{"formula": "niobium(III) nitride", "sg": "No. 187", "case": "zinc at an interstitial site", "xc": "r2SCAN", "q_Bader(Zn) [e]": 0.16, "atomic magnetic moment of zinc [μ_B]": 0, "relaxation volume [Å^3]": 15.8, "closest Zn-N contact [Å]": 1.87, "closest Zn-Nb contact [Å]": 2.38}
{"formula": "an extra Zn atom in amorphous La2O3", "case": "charge +1, mean over cells' lowest sites", "xc": "r2SCAN", "remark": "a learned potential made the glass; charge or spin leaves the guest in some cells", "net atomic charge of Zn from Bader analysis [e]": 0.85, "N↑ − N↓ [μ_B]": 1}
{"formula": "wurtzite zinc monoxide", "sg": "No. 186", "case": "complex formed by an indium atom occupying a zinc lattice site and a silver atom occupying a zinc lattice site, charge state 0", "xc": "r2SCAN", "Bader charge on a single Zn atom at 4.0 Å from the defect centre [e]": 1.28, "average partial charge from Bader analysis of 3 zinc atoms 4.2 Å away from the defect center [e]": 1.27, "average partial charge from Bader analysis of 2 zinc atoms 4.6 Å away from the defect center [e]": 1.27, "Bader charge on a single O atom at 4.6 Å from the defect centre [e]": -1.28}
{"formula": "wurtzite gallium mononitride", "case": "complex formed by a zinc atom occupying a gallium lattice site and a boron atom occupying a gallium lattice site, charge -1, atom: Zn with 4 N at 2.01 to 2.08 Å, part of the defect", "xc": "r2SCAN", "net Bader charge on Zn in the ground state [e]": 1.09}
{"formula": "an extra Zn atom in amorphous NbN", "case": "relaxed from the largest voids, mean over sites", "xc": "r2SCAN", "remark": "a learned potential made the glass", "net atomic charge of Zn from Bader analysis, saddle point of the easiest hop [e]": 0.26, "volume of the Bader basin of Zn at the easiest hop's saddle [Å^3]": 14.3, "Zn magnetic moment at the saddle point of the easiest hop [μ_B]": 0, "minimum Zn–neighbour separation at the saddle point of the most facile hop [Å]": 2.19}
{"formula": "iridium monosilicide", "sg": "No. 62", "case": "zinc atom occupying an iridium lattice site", "xc": "r2SCAN", "q_Bader(Zn) [e]": 0.47, "atomic magnetic moment of zinc [μ_B]": 0, "relaxation volume [Å^3]": 2.4, "closest Zn-Si contact [Å]": 2.47, "closest Zn-Ir contact [Å]": 2.68}
{"formula": "bare zinc-blende ZnS(110)", "case": "surface Zn atom (bonded to 3 S, and to N of the adsorbate; level with the adsorbate-free surface's top heavy atom) beside intact adsorbed SiMe3(NMe2), surface coverage 0.82 nm⁻²", "xc": "r²SCAN on r²SCAN+rVV10 geometries", "Zn Bader charge (ground state) [e]": 0.99, "final-state Bader charge of Zn, including the core-hole charge [e]": 1.48}